Computed values

Compound, Space group, Case, Method, Remark, Result, experiment
Al at the Σ27 (115)[1-10] symmetric tilt grain boundary in fcc Cu, -, "substitutional at Cu site, 1.0 solute atoms/nm²", PBEsol + Landauer transport, the same calculation in r2SCAN missed its lab check on pure metals' clean boundaries; may depend on the cell's size; may not be converged; the boundary changed form in its last relaxation, "segregation-induced change in GB specific resistance 0.011 fΩ m²; specific resistance (resistance × area) 0.132 fΩ m²; R̄ 13.0 %; area-normalised Landauer conductance, G/A 0.9851 ×10¹⁵ S/m²", -
non-crystalline Al₂O₃ with 7.2 surface OH groups per square nanometer, -, "reaction [C2H5S]* + MoCl5 → Cl* + [C2H5S]MoCl4 at a full inhibitor layer of ethanethiol (bound by EtSH + OH* → C2H5S* + H2O; 4.5 per nm²), less one molecule per cell,, in-plane cell area 1.11 nm²", rev-vdW-DF2//r²SCAN+rVV10, not checked against measurements; one patch of a glass that a learned potential made; the slab has a lower form, "overall reaction energy, separated reactants to separated products -0.81 eV", -
Pd, Fm-3m, "solute In on the (111) surface, unreconstructed, with the B step (close-packed, with a triangular microfacet), on the vicinal (332) surface with terraces 12.7 Å wide, one In per 8.2 Å of step, with In in place of a top-layer Pd atom in the terrace's middle", DFT (PBEsol), converged only to about 0.04 eV, work function change relative to the clean surface -0.03 eV, -
HZO, No. 7, "F–Mg complex (F_O–Mg_Hf), polar orthorhombic phase, Hf and Zr in alternate (001) planes, charge -1, on the O site with 2 Hf at 2.04 to 2.13 Å and 1 Zr at 2.17 Å, atom: F with 1 Mg at 2.09 Å, 1 Hf at 2.25 Å, 1 Zr at 2.29 Å and 3 O at 2.52 to 2.68 Å, part of the defect", HSE06 ΔSCF on r²SCAN geometries, "such values missed their lab check, which had only other elements", F 1s core-level binding energy shift relative to substitutional F on the O site in charge state +1 -0.92 eV, -
(311) twin boundary in the C54 phase of TiSi₂, -, with c the longest axis and a the shortest, PBEsol + Landauer transport, the same calculation in r2SCAN missed its lab check on pure metals' clean boundaries, "specific resistance (resistance × area) 1.83 fΩ m²; R̄ 54.8 %; area-normalised Landauer conductance, G/A 0.2995 ×10¹⁵ S/m²", -
near-interface Sn_Zn in an a-Al₂O₃/a-InGaZn₄O₇ stack, -, "in the amorphous InGaZn₄O₇, 6.8 Å away from interface 1", HISS, one site in one model; shallow levels aren't counted, charge state stable throughout the band gap of amorphous InGaZn₄O₇ 2 e, -
the first transition state in the aqueous cleavage of the Ga-O bond of [Ga(OH)3-OSi(OH)3]⁻ (a cluster model of a silicate of Ga) by HF, -, "3 further explicit waters, etchant at 1 mol/L, a path on which the metal first binds the new group; at this point: Ga-F forms", ωB97M-V/SMD//B3LYP-D4, -, Ga-O WBO (bond to leaving group) 0.62; intrinsic atomic orbital partial charge on the central gallium atom 1.33 e; IAO atomic charge on the departing O atom -1.03 e; Wiberg bond index (WBI) for the incipient Ga–F bond 0.11, -
"loss of one F atom from adsorbed TaF₄ to the surface, forming TaF₃* and F*, on Si-terminated TaSi₂(101̄2)", -, -, optB88-vdW//rev-vdW-DF2, this method puts whole depositions too far uphill, reaction energy for separately adsorbed reactants and products 0.33 eV, -
decomposition of surface-bound CH₃C(C)CH₂ to surface-bound CH₃C(C)CH and hydrogen adatom on Ru(101̄5), -, -, harmonic transition-state theory on r²SCAN+rVV10//rev-vdW-DF2, the same calculation in rev-vdW-DF2 missed its lab check on barriers, log₁₀ of the forward rate constant kf (s⁻¹) at 200 °C 10.7; log₁₀ of the forward rate constant kf (s⁻¹) at 300 °C 11.2; log₁₀ of the forward rate constant kf (s⁻¹) at 400 °C 11.5; log10 of the backward rate constant in site⁻¹ s⁻¹ at 300 °C and unit coverages 6.9, -
amorphous Ga-Zn-O with Ga:Zn = 2:1, -, "O atom (bonded to 2 Ga and 2 Zn at 1.85 to 2.16 Å), defect-free quenched configuration #1", HSE06 on r²SCAN geometries, such values missed their lab check; a learned potential made the glass, ¹⁷O C_Q -3.62 MHz, -
"monoclinic ZrO₂, space group P21/c, with In on 12.5% and Ta on 12.5% of cation sites", -, "stress-free, Zr₂₄In₄Ta₄O₆₄ SQS supercell, one configuration", hybrid DFT (HSE06), -, "average low-frequency dielectric constant at constant strain 19.9; minimum principal value of the static relative permittivity tensor at fixed strain 16.3; intermediate principal static dielectric constant (strain-clamped) 20.8; maximum principal static dielectric constant, strain-clamped 22.6", -
4-layer stack of GaS in AbbA BccB CaaC AbbA stacking, -, "atomic planes listed from the bottom, A/B/C for anions and a/b/c for cations", r²SCAN+rVV10, not checked against measurements, Eb per interface 15.55 meV Å⁻²; dipole potential step (upper vacuum relative to lower vacuum) -30.8 mV; out-of-plane dipole moment per unit area P_2D (positive upward) -0.273 pC/m, -
homogeneous gas reaction in which Ni(PF₃)₃ oxidatively adds NH₃ to afford NiH(NH₂)(PF₃)₃, -, -, transition-state theory with Eckart tunneling on r²SCAN-D4//ωB97X-D3(BJ), "the same calculation in ωB97M-V missed its lab check on rates; needs a change of spin, so may be far slower; may be far slower at low pressure; a path in another spin may be far faster", "log10 k_HPL (triplet pathway, T = 100 °C, k in cm³/molecule/s) -46.2; log10 k_HPL (triplet pathway, T = 200 °C, k in cm³/molecule/s) -39.2; log10 k_HPL (triplet pathway, T = 300 °C, k in cm³/molecule/s) -34.5; log10 k_HPL (triplet pathway, T = 400 °C, k in cm³/molecule/s) -31.1", -
"dried amorphous SiO2, with strained, exposed Si and 1.4 free OH per nm²", -, "F atom (in C4F6; bonded to C; F-C 1.31 Å; one of 2 alike) of reacted hexafluorobutadiene (inserted into a surface Si-O bond), coverage 0.69 per nm²", PBEsol ΔSCF on r²SCAN+rVV10 geometries, "not checked against measurements; one small patch, and a learned potential made the glass; the surface is metastable, as it has a lower form; other products may be lower", shift in fluorine 1s binding energy from that of fluorine bonded to carbon at a distance of 1.31 Å in C₄F₆ vapour -0.63 eV, -
adsorbate-free Ir(111), -, "O atom (bonded to H and C, and to Ir of the surface) of intact adsorbed EtOH, adsorbate coverage of 0.98 per nm²", RPBE ΔSCF on r²SCAN+rVV10 geometries, -, "O 1s binding energy (referenced to the Fermi level, calibrated to one measured line) 532.66 eV", -
4H-silicon carbide, -, "B at an interstitial site, 4H polytype, +3 charge state, defect concentration 1×10²⁰ cm⁻³, free-carrier scattering neglected, RTA at 300 K", HSE06 (partly with r²SCAN force constants) + T-matrix and Boltzmann transport, "the same calculation in r2SCAN missed its lab check on dopants that give free carriers; the defect's scattering is probably a little low; from a small supercell, whose images affect the defect strongly", vibrational frequency below which modes carry 50% of the phonon heat flux 4.1 THz; mean free path below which phonons carry 50% of the heat 1200 nm, -
a-In-Ga-Zn-O (In:Ga:Zn = 2:1:2) containing an H_i defect, -, "mean across sites, EF at CBM, reservoir ½H₂", DFT (r2SCAN), a learned potential made the glass; not checked against measurements, "E_form, charge state +1 -1.08 eV; formation energy E_form at net charge -1, using only hydride-type structures at net charge -1 1.30 eV", -
CaPd₂Si₂, No. 139, relaxed using the r2SCAN functional, r²SCAN + Boltzmann transport with a constant mean free path, not checked against measurements, "[ρ(B) − ρ(0)]/ρ(0) (orbital, B ⊥ J, mean of three axes, Bλ = 100 T nm) 1.2 %; [ρ(B) − ρ(0)]/ρ(0) (orbital, B ⊥ J, mean of three axes, Bλ = 1000 T nm) 34 %; longitudinal Lorentz-force magnetoresistance Δρ/ρ0 (three-axis mean, B × mean free path = 100 T nm) 0.69 %; longitudinal Lorentz-force magnetoresistance Δρ/ρ0 (three-axis mean, B × mean free path = 1000 T nm) 19 %", -
a-In-Ga-Zn-O (In:Ga:Zn = 1:4:1) containing an O_i defect, -, "at a site where it rests at charge 0 as a peroxide ion, with O bonded to Ga at 1.85 Å, and O bonded to Ga at 1.87 Å, Ga at 2.26 Å, Fermi level at the conduction band minimum, against ½O2", HSE06 (relaxed in HSE06), "a learned potential made the glass; not checked against measurements, and a related check on crystals missed; one site in one model", "E_form, charge state 0 1.00 eV", -
titanium mononitride, No. 225, "(375) facet, unreconstructed, vicinal to N-ended (111), second lowest-energy edge termination in PBEsol at midway chemical potentials, whose least coordinated atom is N with 2 neighbours, stoichiometric", RPBE on rescaled PBEsol geometries, not checked against measurements, workfunction 6.12 eV, TiN (Fm-3m): work function 4.7 eV
atomic N adsorbed on bare bixbyite Y2O3(111), -, 0.52 adsorbates per nm², r²SCAN+rVV10, not checked against measurements, "electronic adsorption energy ΔE_ads, exothermic negative -1.94 eV; adsorption energy with respect to 1/2 N₂(g) 2.85 eV", -
one N atom replacing one O atom in a-In₂O₃, -, "O site originally coordinated by four In atoms at 2.12, 2.13, 2.26 and 2.36 Å", HISS, "a learned potential made the glass; not checked against measurements, and a related check on crystals missed; a single hole may be bound too weakly; one site in one model", (+/0) thermodynamic transition level below the conduction band edge 1.01 eV; (0/-) thermodynamic transition level below the conduction band edge 0.99 eV; (+/0) thermodynamic transition level above the valence band edge 1.82 eV; (0/-) thermodynamic transition level above the valence band edge 1.84 eV, -
otherwise H-covered Si(001) with a (2×1) reconstruction, -, "reaction Si2H6(g) → Si2H5* + H* (dissociative adsorption; Si2H5 goes to the Ge atom and H to the Si atom) at the two atoms of one dimer (bare Si and bare Ge), in-plane supercell area 2.36 nm²", HSE06-D3(BJ)//r²SCAN+rVV10, not checked against measurements, "E_ads of the unreacted molecule (negative = bound) -0.67 eV; energy of reaction, from isolated reactants to product -2.45 eV", -
amorphous Si₃N₄ surface with 4.3 NH₂ and 4.3 NH groups per nm² after MoO₂Br₂ reacts with N-H* to form N-MoO₂Br* and release HBr, -, "reaction MoO2Br* + H2 → MoHOBr(OH)*, in-plane cell area 1.16 nm²", rev-vdW-DF2//r²SCAN+rVV10, not checked against measurements; its edge-sharing tetrahedra may be unusually reactive; one patch of a glass that a learned potential made; the precursor's own reaction is doubtful; the slab has a lower form, reaction energy from the separated reactants to the adsorbed products 0.67 eV, -